First-principles data

| Formula | Symmetry | System | Method | Remark | Result |
|---|---|---|---|---|---|
| In₂Al₃LiS₄Se₄ | P-4 | - | HSE06 | - | formation energy from the elements -0.98 eV per atom |
| BaCo2P2O8 | R-3 | neutral Co vacancy, 52-atom cell | HSE12s | doubtful: the cells may differ in a second way, such as a distortion that only some of them made, so their differences needn't come from the stated change | calculated largest spacing between adjacent energy levels near the Fermi level 2.289 eV |
| TaHf₂S₅Te | P3m1 | selenium-on-sulfur substitution (site 4 of 5), 1 out of 20 | r2SCAN | - | D(E) averaged from about 0.4 eV below to about 0.4 eV above E_F 0.322 states/eV per atom |
| Ni₃Pt₂Co | P3m1 | - | HSE06 | doubtful: it includes the strain energy of another functional's geometry | formation energy from the elements -0.23 eV per atom |
| Pd₃NdS₄ | Pm-3n | neutral hydrogen interstitial, 32-atom simulation cell, with respect to the elemental phases | PBEsol | - | formation enthalpy 0.28 eV |
| WTi | Cmme | (010) facet, slab thickness = 4.5 Å | r2SCAN | - | vacuum work function 4.69 eV |
| ZrAl₂PbO₆ | P-3m1 | (11-20) facet, slab thickness = 6.9 Å | r2SCAN+rVV10 | - | electron affinity 2.93 eV |
| RuNb₂Ta₂ | I4/mmm | (001) facet, slab thickness = 16.3 Å | LDA | - | calculated bandgap 0.00 eV |
| Zr₄C₂NO | Cmmm | - | r2SCAN | - | bulk modulus K 234 GPa |
| IrSc₆Te₂ | P31m | cobalt-on-iridium substitution, 1 out of 6 | HISS | - | D(E) averaged from about 0.4 eV below to about 0.4 eV above E_F 0.696 states/eV per atom |
| pyroxene-type FeGeO₃ | - | (001) facet, slab thickness = 5.0 Å | HSE12 | - | calculated bandgap 3.05 eV |
| ordered In₀.₅Ga₀.₅AlSe₃ | Cm | - | PET-OMAD-S+D3(BJ) (machine-learned potential) | - | bulk modulus K 43 GPa |